Computed values

According to r²SCAN, BeB6C in C2/m, No. 12 has a compression modulus of 239 GPa.
At the r²SCAN level, La2MgO4 in Cmce shows a cell volume per atom of 13.7 Å³/atom.
At the r²SCAN level, MgZn2BeS4 in Pc, No. 7 shows a magnetic moment of 0.00 μB per atom.
At the r²SCAN level, Hf7Zr8WO32 in I-42m, No. 121 shows a rigidity modulus of 67 GPa and a modulus of elasticity in tension of 180 GPa.
At the r²SCAN level, a (001)-oriented D0a Cu3Al surface shows a surface energy σ of 1.45 J m⁻².
At the r²SCAN level, a (001)-oriented ordered Cs0.5Na0.5Sr3Nb8O16 surface in Pm, No. 6 shows a surface energy σ of 0.29 J m⁻².
At the r²SCAN level, Pb2ZnSi2O7 in P4_2/mnm, No. 136 shows a formation enthalpy of -2.24 eV/atom.
At the r²SCAN level, RuTaO4 in I4_1md, No. 109 (remark: the magnetic order is undecided) shows a magnetic moment of 0.17 μB per atom.
At the r²SCAN level, Ag3(SO4)4 in I-42d, No. 122 (remark: the magnetic order is undecided) shows a magnetic moment of 0.00 μB per atom.
According to r²SCAN, Ta2FeAl3 in P63/mmc has a cell volume per atom of 14.8 Å³/atom.
According to r²SCAN, a (0001)-oriented Ti2Nb4Cd4Al2C3 surface in P-3m1, No. 164 (remark: on (0001), next to Cd) has a r2SCAN E_act for surface dissociation of H2 (gas-phase initial state) of 1.77 eV, an adsorption energy ΔE_ads of H2 dissociated into neighboring fragments, calculated with r2SCAN of 1.00 eV and a DFT-r2SCAN transition-state energy for bond cleavage in H2 of 1.77 eV.
At the r²SCAN level, Rb2Zn2ThSe3S2 in Cmcm shows a cell volume per atom of 29.2 Å³/atom.
At the r²SCAN level, MnFeCo2Al4 in R-3m, No. 166 shows a formation enthalpy of -0.35 eV/atom.
According to DD-RSH-CAM with spin-orbit coupling, β-Ba2TiO4 has a calculated DD-RSH-CAM direct–fundamental gap difference E_g,dir − E_g of 0.13 eV.
According to r²SCAN+D4, Ra5Hg3Sb in Cmmm, No. 65 has a rigidity modulus of 12 GPa and a modulus of elasticity in tension of 31 GPa.
At the r²SCAN level, Co15Ga17 in I4/mmm, No. 139 shows a cell volume per atom of 11.9 Å³/atom.
According to r²SCAN, BaCaNI in R3m, No. 160 has a theoretical density of 4.90 g/cm3, a signed distance to the hull of all other phases (positive above) of 106 meV/atom and an atomization energy per atom of 3.83 eV/atom.
At the HSE level, SrMgSbCl in P4/nmm shows a calculated smallest direct band-gap energy E_g,dir of 1.82 eV.
At the DD-r²SCANH with spin-orbit coupling level, Y2Zn4ThO4S5 in P-4m2, No. 115 shows a calculated band-gap energy of 4.08 eV.
According to r²SCAN, MoSb2O8 in P21 has a calculated band-gap energy of 1.68 eV.
At the r²SCAN+rVV10 level, Pb8Bi9Te9 in Imm2, No. 44 shows a cell volume per atom of 34.4 Å³/atom.
At the r²SCAN+U, scaled to measurement level, Ca2BiVO6 in Cmc2_1, No. 36 shows an E_em(Mn²⁺) from r²SCAN+U of 1.84 eV.
At the r²SCAN level, ordered Mg0.5Zn0.5O in P4/nmm, No. 129 shows a DOS effective mass of electrons m_de of 0.31 mₑ, a density of states effective mass of holes m_dh of 5.49 mₑ, a smallest vertical gap to the next band up among states near the conduction band edge of 2.55 eV, a m*_e along the lightest axis of 0.31 mₑ, a heaviest principal electron mass of 0.32 mₑ and an energy separation between the CBM and the opposite-spin conduction band edge of 0.00 eV.
According to HSE, ZrTi2O6 in Pnma, No. 62 has a calculated smallest direct band-gap energy E_g,dir of 4.65 eV and a theoretical density of 4.99 g/cm3. Measurements on ZrTi2O6 (srilankite, Pbcn) find a density of 4.77 g/cm³.
According to r²SCAN, TaW4 in R-3m, No. 166 has a formation enthalpy of -0.08 eV/atom.
According to r²SCAN, a (01-15)-oriented Cs3Bi2Cu3O6 surface in R-3m, No. 166 has an ionization energy of 2.70 eV.
At the the study of a defect (r²SCAN+rVV10, against HSE06's band edges) level, interstitial H in rhombohedral Sb2Te3 in R-3m shows an E_form (mid-gap Fermi level, growth conditions favoring the defect) of 1.74 eV.
According to r²SCAN, Y6Ti21C26 in Fm-3m, No. 225 has a rigidity modulus of 138 GPa and a modulus of elasticity in tension of 339 GPa.
According to r²SCAN, a (100)-oriented Sc2TeS2 surface in Fddd, No. 70 has a surface energy σ of 0.46 J m⁻².
At the r²SCAN level, Li2PtAl2 in I4/mmm, No. 139 shows a magnetic moment of 0.00 μB per atom.
At the r²SCAN level, Cs10Si4Te3 in P1, No. 1 shows a theoretical density of 3.70 g/cm3, a signed distance to the hull of all other phases (positive above) of 45 meV/atom and an atomization energy per atom of 2.59 eV/atom.
At the r²SCAN level, NiPt2 in R-3m, No. 166 shows a cell volume per atom of 14.2 Å³/atom.